Simulation summary

[DFT (LDA)] SnIn (P63/mmc), under biaxial strain of +1% in the (11-20) plane: DOS near EF (about ±0.2 eV) = 0.549 states/eV per atom
[DFT-PBEsol] Al2Zn2Li (P4/nmm) (remark: doubtful): DOS near EF (about ±0.2 eV) = 0.315 states/eV per atom
[DFT-PBEsol] PbNbBa2O6 (P4/mmm), lattice fixed to that of Sr2NbPbO6: DOS near EF (about ±0.2 eV) = 0.083 states/eV per atom
[WC] PdCoSi2 (P21), under biaxial strain of +2% in the (001) plane: DOS near EF (about ±0.2 eV) = 0.425 states/eV per atom
[DFT-PBE] GaSbP2 (P-4m2): DOS near EF (about ±0.2 eV) = 0.456 states/eV per atom, mean carrier speed at the Fermi energy = 5.142 10⁵ m/s
[AM05] Ba2FeNbO6 (barium iron niobate) (P4/mmm), under biaxial strain of +1.6% in the (110) plane: DOS near EF (about ±0.2 eV) = 0.251 states/eV per atom, spin polarization near EF = -46.99 %, max. atomic spin moment ms = 3.425 Bohr magnetons
[MS2] Mo2W2Ta (Cm), +1.12% [010]/[100] shear strain: DOS near EF (about ±0.2 eV) = 0.408 states/eV per atom
[DFT (LDA)] Ge2Si3C3Sn2 (R3m), (0001)-plane biaxial strain: +2%, cell clamped out of plane (remark: doubtful: the k-mesh, or the interpolation on it, may be too coarse): DOS near EF (about ±0.2 eV) = 0.074 states/eV per atom
[DFT-PBEsol] CdSnAs2 (R-3m): DOS near EF (about ±0.2 eV) = 0.546 states/eV per atom, mean carrier speed at the Fermi energy = 7.867 10⁵ m/s, Voigt–Reuss–Hill shear modulus = 29.12 GPa, modulus of elasticity (Hill average) = 77.14 GPa, ΔE (vs. I-42d phase) = 77.70 meV per atom, polycrystalline Poisson's ratio ν (Hill average) = 0.325; vs measured: CdSnAs2 (I-42d): Young's modulus 75.3 GPa
[DFT-r2SCAN] TaNi (Pm-3m), on the lattice of TaRu: DOS near EF (about ±0.2 eV) = 0.931 states/eV per atom, mean carrier speed at the Fermi energy = 3.467 10⁵ m/s, spin polarization near EF = -34.02 %, max. atomic spin moment ms = 0.458 Bohr magnetons
[DFT-PBE] VBC (P-6m2), under biaxial strain of +2.4% in the (11-20) plane: DOS near EF (about ±0.2 eV) = 0.603 states/eV per atom, mean carrier speed at the Fermi energy = 3.999 10⁵ m/s
[revTPSS] PtCo2Fe (P2/m): DOS near EF (about ±0.2 eV) = 0.837 states/eV per atom, mean carrier speed at the Fermi energy = 3.148 10⁵ m/s, spin polarization near EF = -61.65 %, max. atomic spin moment ms = 2.742 Bohr magnetons